Calculated properties

tetragonal ordered Sn0.5Ge0.5Se (P4/mmm) | SevenNet-l3i5 (machine-learned potential) | elastic constant C44: 16.38 GPa | ν_VRH: 0.274 | longitudinal wave speed cL in a polycrystal: 4.011 km s⁻¹ | speed of sound (shear waves, polycrystal): 2.237 km s⁻¹ | Debye temperature from elastic wave velocities: 251.9 K
orthorhombic Ti3Se (Cmcm) | HSE06 | computed bandgap: 0.00 eV
triclinic As2S7 (P-1) | r²SCAN+D3(BJ) | theoretical density: 2.838 g cm⁻³ | mean nearest-neighbour (NN) spacing: 2.092 Å | lattice constant a: 6.134 Å | lattice constant b: 6.570 Å | c lattice constant: 10.99 Å | ⟨d⟩ from the As site to its 4 NNs: 2.210 Å
rhombohedral CdSn3S4 (R-3m) | HSE06 | computed minimum vertical band gap: 0.288 eV